DFT results

compound, symmetry, case, functional, remark, result, experimental value
WC-type HfS(112̄0), -, slab thickness = 10.1 Å, r2SCAN, -, surface energy σ 2.04 J/m2, -
Ag₂BaBiP, P4/nmm, "Au substituting for Ag (4-fold site), 1 of 16 replaced", r2SCAN, -, a-axis length 4.686 Å; c-axis length 11.52 Å; average distance from the dopant site to its 4 nearest neighbors 2.691 Å; change in average atomic volume -0.061 %, -
Al₄Ir₂Mn(0001), R3̄m, slab thickness = 20.1 Å, LDA, doubtful: it includes the strain energy of another functional's geometry, surface energy σ 1.80 J/m2, -
ZnTe, F-43m, "Co substituting for Zn, 1 in 27", PBEsol, doubtful, theoretical largest spacing between adjacent energy levels near the Fermi level 0.416 eV, "undoped ZnTe (sphalerite, F-43m): band gap = 2.25 eV (at Γ)"
LiRhSnZr, F4̄3m, -, LDA, doubtful: it includes the strain energy of another functional's geometry, ΔH_f -0.82 eV per atom, -
HfMgSc(100), P4/nmm, slab thickness = 11.1 Å, r²SCAN+SOC, doubtful: it includes the strain energy of another functional's geometry, surface energy σ 1.43 J/m2, -
LaBi3, I4/mmm, "(100) surface, 9.4 Å film", PBEsol, -, surface energy σ 0.67 J/m2, -
Cu2CdSiS2Se2, C2, "Ga substituting for Cd, 1 in 4", r2SCAN, -, theoretical ε(lowest unoccupied) − ε(highest occupied) 0.000 eV, -
CaH4SeO6, C2/c, "S substituting for O (next to 2 H and 1 Se), 1 in 12", r2SCAN, -, ΔE_sub 2.27 eV, -
Fe₆GaGe, Amm2, -, PBEsol, -, theoretical bandgap energy 0.00 eV, -
BNb₂Ru₆, Fm3̄m, -, optB86b-vdW, -, density of states within about 0.4 eV of the Fermi energy 0.734 states/eV per atom, -
SrIrCuZn, R3m, "(11-20) surface, 10.7 Å film", r²SCAN+SOC, -, theoretical bandgap energy 0.00 eV, -
S₂Zr₅(001), C2/c, slab thickness = 12.7 Å, LDA, -, density of states within about 0.2 eV of the Fermi energy 0.879 states/eV per atom, -
InIr₂Nb₂(100), P4/mbm, slab thickness = 3.8 Å, PBEsol, -, surface energy σ 2.21 J/m2, -
Fe₄GaTi₅, P4/mmm, -, PBEsol, -, lowest optical phonon frequency at Γ (imaginary shown as negative) 67.48 cm-1, -
SnGe3, Cm, "Si substituting for Ge (site 4 of 12), 1 in 36", r2SCAN, -, ΔE_sub 0.13 eV, -